Within hybrid DFT (HSE06), AlSi8As in R3m is found to have a calculated E_gap of 0.5 eV.
Within derived from AMSET without the carriers' screening of phonons (r2SCAN's bands fitted to HSE06's, with spin-orbit coupling), and from the phonons' Boltzmann equation (r2SCAN+rVV10), BaCu2SnSe4 in Ama2 is found to have a figure of merit zT at 300 K and optimal hole doping, with κl from first principles of 0.15.